DFT results

PBEsol gives K<sub>2</sub>LiVO<sub>4</sub> (space group P2<sub>1</sub>2<sub>1</sub>2<sub>1</sub>, #19) a calculated E<sub>g</sub>^dir of 4.04 eV. r2SCAN+D4 predicts that Bi<sub>2</sub>Sb<sub>2</sub>Te<sub>3</sub> (space group R-3m, #166) has a theoretical density of 7.30 g/cm^3, an energy above the lowest-energy combination of other phases of 16 meV per atom and an electronic density of states at the Fermi level N(E<sub>F</sub>) of 0.022 per eV per atom. r2SCAN predicts that Cs<sub>3</sub>Ag (space group P6<sub>3</sub>/mcm, #193) has a B<sub>0</sub> of 2 GPa. r2SCAN gives Fr2Cs2Se (space group R-3m) a net magnetic moment μ of 0.00 Bohr magnetons per atom. Ziman's formula (on r2SCAN's electron-phonon coupling, with PBEsol's spin-orbit correction) gives Hf<sub>8</sub>ReOs<sub>7</sub> (space group Pm-3m, #221) (spin-orbit: if heavy) a phonon-limited TCR at 300 K (r2SCAN, including any SOC correction) of 0.358 % per K. r2SCAN gives Rb<sub>2</sub>TaSbO<sub>6</sub> (space group Fm-3m, #225) (temperature: 300) a r2SCAN-BTE phonon thermal conductivity at 300 K, maximised over all directions of 15.39 W m-1 K-1, an average lattice thermal conductivity κ<sub>L</sub> at 300 K without isotope scattering (Boltzmann transport equation, r2SCAN) of 15.56 W m-1 K-1, a Γ<sub>4ph</sub>/Γ<sub>total</sub> of heat-carrying phonons at 300 K (r2SCAN, BTE) of 3.4 %, a Λ at κ<sub>cum</sub>/κ<sub>L</sub> = 0.5 (r2SCAN phonon BTE, 300 K) of 60.6 nm, a lattice contribution to the thermal conductivity along a at 300 K (Boltzmann transport, r2SCAN functional) of 15.39 W m-1 K-1 and a phonon thermal conductivity along b at 300 K from r²SCAN Boltzmann transport calculations of 15.39 W m-1 K-1. HSE06+D3 gives CuCdAuSiTe<sub>4</sub> (space group Pc, #7) a calculated E<sub>g</sub>^dir of 1.16 eV, a theoretical density of 6.78 g/cm^3 and an energy above the lowest-energy combination of other phases of 28 meV per atom. DD-r2SCANH with spin-orbit coupling gives ordered Mg<sub>0.5</sub>Zn<sub>0.5</sub>SiAs<sub>2</sub> (space group I-4, #82) a calculated band-gap energy of 1.89 eV. r2SCANh predicts that CdGa<sub>18</sub>P<sub>18</sub>S (space group P1, #1) has a net magnetic moment μ of 0.00 Bohr magnetons per atom. r2SCAN+DMFT at 600 K with no U on the anions, paramagnetic, from the conductivity under 0.5 eV predicts that Ti<sub>4</sub>ON<sub>4</sub> (space group I4/mmm, #139) (double counting: following, bands: r2scan, kelvin: 600, wavelength: 633) has an effective plasma frequency ω<sub>p</sub> from the DMFT optical spectral weight below 0.5 eV of 4.28 eV. r2SCAN+rVV10 gives MgIn2Se2I2 (space group R-3m) a modulus of rigidity of 13 GPa and an E-modulus of 33 GPa. r2SCAN gives In3W5O15 (space group P4/mbm) a ΔH<sub>f</sub> of -1.98 eV per atom. r2SCAN predicts that Ba<sub>4</sub>Zr(PO<sub>4</sub>)<sub>4</sub> (space group R-3m, #166) has a calculated band-gap energy of 3.86 eV. r2SCAN predicts that the (1 1 1) face of Pd<sub>2</sub>InSn (space group Fm-3m, #225) has a surface energy per unit area of 0.74 J/m². r2SCAN gives Na5Ba4SrMg5Ga5Se20 (space group I-4) a net magnetic moment μ of 0.00 Bohr magnetons per atom. r2SCAN+rVV10 predicts that ordered Na<sub>0.5</sub>Li<sub>2.5</sub>P (space group P4/mmm, #123) has a B<sub>0</sub> of 45 GPa. r2SCAN+rVV10 gives the (1 0 2) face of CrMoSe<sub>4</sub> (space group Pm, #6) (remark: may be polar) a surface energy per unit area of 0.52 J/m². r2SCAN predicts that the (11-20) face of Y<sub>2</sub>IrAlH<sub>12</sub> (space group R3m, #160) has a surface energy per unit area of 0.51 J/m². r2SCAN predicts that Ba<sub>3</sub>Bi<sub>4</sub>O<sub>12</sub> (space group Im-3m, #229) has an optical transmission window width above the lowest-energy plasmon of 0.23 eV, a spectral bandwidth of optical hyperbolicity of 0.00 eV, a chroma √(a*² + b*²) of 9, a CIE L* of 36, an a* of -3 and a b* of -8. r2SCAN+DMFT at 600 K predicts that ordered Ba<sub>0.5</sub>Sr<sub>0.5</sub>VO<sub>3</sub> (space group P4/mmm, #123) (double counting: following, bands: r2scan, kelvin: 600) has a relative change in resistivity for a tenfold reduction in the assumed scattering rate of 70 %. r2SCAN gives Li<sub>2</sub>Ba<sub>5</sub>Ga<sub>2</sub>P<sub>4</sub>H<sub>2</sub>S<sub>2</sub> (space group Imm2, #44) a ΔH<sub>f</sub> of -1.20 eV per atom. HSE06 predicts that Sn2IrO6 (space group P42/mnm) (remark: the magnetic order is undecided) has a site magnetic moment (max.) of 0.51 Bohr magnetons, a saturation magnetisation μ_0M_s of 0.00 T and an energetic preference for ferromagnetism over the lowest-lying alternative ordering of -1 meV per magnetic atom. r2SCAN gives the (0001) surface of SiC (space group P-3m1) a surface energy per unit area of 3.56 J/m². Experiment gives SiC (hexagonal, P63mc) a mean surface energy of 3 J/m². r2SCAN predicts that Ag2V2Te3 (space group P63/mmc) has a theoretical density of 7.03 g/cm^3, an energy above the lowest-energy combination of other phases of 67 meV per atom and a cohesive energy per atom of 3.47 eV per atom.